Computed values

According to r2SCAN on r2SCAN+rVV10 geometries, the reaction Al-O + HCl → Al-Cl + H-O of one molecule with one Al-O bond in glassy Al₂SiO₅ (for a single typical 1.75 Å bond, target Al 4-fold coordinated by O, leaving O attached to 1 Si and 2 Al at 116° and 150° to the bond) (remark: barely checked against measurements; a learned potential made the glass; probably about 0.2 eV too low, to judge by coupled cluster on molecules; the search is unsure in glasses with a metal; the attacked bond doesn't fully break; a higher saddle may lie on the way) has a transition-state energy (relative to the free gas and the empty glass) of 4.48 eV and an activation barrier (from the molecule's lowest state beside the bond) of 0.55 eV.

At the DLPNO-CCSD(T)/CBS//B3LYP-D4 plus ωB97M-V/SMD solvation level, the oxidative reaction of H₂O₂ with the Si–H bond of the silicon model cluster SiH(SiH₃)₂–H in aqueous medium (stepwise oxidation mechanism, 4 additional explicit waters, etchant concentration 1 mol/L) (remark: this method missed its lab check) shows a Gibbs energy barrier at 25 °C (largest rise from the reactants or any minimum reached first) of 145.4 kJ/mol and a log10 of the Eyring rate per bond in s⁻¹ (25 °C, 1 mol/L of etchant) of -12.7.

According to r²SCAN, an O atom (bonded to 1 Ga and 2 Zn; 2.98 Å from the defect) at an O vacancy with one H 2.8 Å away (charge -1; as H on metal; the missing O was bonded to 1 Ga and 2 Zn; the metals nearest to the vacant site are Zn at 1.5 Å, Ga at 1.6 Å, Zn at 1.9 Å, Zn at 3.2 Å and Zn at 3.5 Å) in amorphous ternary oxide containing gallium and zinc in a mole ratio of 1 to 5 (remark: not checked against measurements; a learned potential made the glass; metals trap two of the electrons, and in HSE06 such forms are almost never as stable as charge +1; without the cell's charged background, about 0.2 eV higher per unit of positive charge; with the core hole its sign may differ) has an initial-state O 1s binding-energy shift (relative to its element's mean in the defect-free film) of -0.40 eV and an initial-state O 1s binding-energy shift (relative to the same atom without the defect) of 0.07 eV.

At the r²SCAN level, interstitial Sn in NbB2 (P6/mmm) (remark: not checked against measurements; the ideal crystal is unstable in this method; it pushes an atom of B off its site) shows a solution energy (against bulk Sn) of 12.88 eV.

According to r2SCAN on r2SCAN+rVV10 geometries, intact adsorbed Ta(NMe2)5 on pristine NiSi(010) in the Pnma setting with b as the smallest lattice parameter (coverage 0.44 × 10¹⁴ cm⁻²) (remark: the thin slab distorts; the surface is metastable, as it has a lower form; at best metastable, as a reacted form is lower) has a work function with the adsorbate of 3.02 eV.

According to RPBE on rescaled r2SCAN geometries, PtAl2 (Fm-3m) (remark: not checked against measurements) has a bulk ballistic conductance per area at 300 K (along [100]) of 0.899 ×10¹⁵ S/m².

At the r2SCAN+rVV10 level, Hf₀.₂₅Zr₀.₇₅O₂:Si (Pca2₁, Si on 3.12% of cation sites) (fully relaxed, single Zr₂₄Hf₇SiO₆₄ SQS) shows a mean Bader charge of Si of 3.28 e, a mean Bader charge of Zr of 2.69 e, a mean Bader charge of Hf of 2.73 e and a mean Bader charge of O of -1.36 e.

According to PBEsol + harmonic transition-state theory on rescaled r2SCAN geometries and vibrations, diffusion of interstitial I in rhodium silicide (Pnma) (kick-out configuration with I in place of Si at the energy minimum, transport along the fastest axis [010], 1 bar I2 atmosphere, hypothetical dilute solution with no compound forming) (remark: not checked against measurements; the lowest interstitial has a host atom off its site, which may take a high barrier to reach; the small cell strains the interstitial, raising its energy; the small cell strains the saddle, raising its energy; one saddle of the network is mostly a move of host atoms, with an assumed prefactor; a lower path may have been missed) has a log10 of the permeability in atoms/(m s) (100 °C) of -97.9, a log10 of the permeability in atoms/(m s) (400 °C) of -46.6 and a log10 of the permeability in atoms/(m s) (800 °C) of -22.7.

According to r2SCAN-D4//ωB97X-D3(BJ), the gas-phase ligand exchange Mo(CH2CHCH2)Cp(CO)2 + AlH(CH3)2 → MoHCp(CO)2 + Al(CH2CHCH2)(CH3)2 (remark: not checked against measurements) has a transition-state enthalpy at 298 K (relative to the separated reactants, singlet path, step 2 of 2) of 61.1 kJ/mol.

According to GGA-PBEsol, diffusion of hydrogen in bulk tungsten (remark: the same calculation in r2SCAN missed its lab check) has a migration barrier of the interstitial H of 0.21 eV.

According to harmonic transition-state theory on optB88-vdW//rev-vdW-DF2, SiHCH₃(ads) → SiCH₃(ads) + H(ads) on HfSi(210) (Si termination, b < c < a setting) (remark: the same calculation in rev-vdW-DF2 missed its lab check on barriers) has a log10 of the forward rate constant in s⁻¹ (200 °C) of 7.6, a log10 of the forward rate constant in s⁻¹ (300 °C) of 8.7, a log10 of the forward rate constant in s⁻¹ (400 °C) of 9.4 and a log10 of the backward rate constant in s⁻¹ (300 °C, per site at unit coverages) of 12.9.

According to r2SCAN ΔSCF, a Cd-on-Ga substitution in hexagonal gallium(III) nitride (charge -1, atom: Ga with 4 N at 1.89 to 1.96 Å, 3.2 Å from the defect) (remark: such values missed their lab check, which had only other elements) has a core-level Ga 2p binding-energy shift (relative to the perfect crystal) of -0.51 eV, an initial-state part of the Ga 2p shift (relative to the perfect crystal) of -0.50 eV and a final-state (screening) part of the Ga 2p shift (relative to the perfect crystal) of -0.01 eV.

According to r²SCAN, AlN in the NaCl (B1) structure containing 25% magnesium and 25% zirconium on the metal sites (fully relaxed, single Al₂₄Mg₁₂Zr₁₂N₄₈ SQS) (remark: the same calculation in r2SCAN+rVV10 missed its lab check) has an energy relative to the wurtzite phase of 25.7 meV per formula unit.

According to HSE, a pair made of a Sc-on-Hf substitution and a Zr-on-Hf substitution in polar orthorhombic hafnia (Pca2₁) (charge 0, spin 1/2, about C1 symmetry, nucleus: O with 1 Zr at 2.02 Å, 1 Hf at 2.10 Å and 1 Sc at 2.16 Å, 2.69 Å from the atom with the most spin) (remark: the electron may be partly the host's own) has a principal ¹⁷O hyperfine value (smallest in size) of 0.95 MHz, a principal ¹⁷O hyperfine value (middle in size) of 1.15 MHz, a principal ¹⁷O hyperfine value (largest in size) of -17.3 MHz and a core-polarization part of the isotropic ¹⁷O hyperfine coupling of 4.97 MHz.

At the r2SCAN on HSE06 geometries level, Zr on La's site next to interstitial H in hexagonal La2O3 (P-3m1) (charge +1, spin 1/2, about C1 symmetry, nucleus: Zr with 5 O at 2.05 to 2.22 Å and 1 H at 2.42 Å, part of the defect, 2.42 Å from the atom with the most spin) (remark: this charge is never the stable one) shows a net spin on the atom (in its Voronoi cell) of 0.279 electrons.

According to RPBE, F-doped Σ3 (112)[11̄0] symmetric tilt grain boundary in bcc Ta (1 solute atom per 0.80 nm²) (remark: the same calculation in r2SCAN missed its lab check) has a segregation energy from an interstitial site in bulk Ta (negative if bound) (most stable site) of -0.26 eV.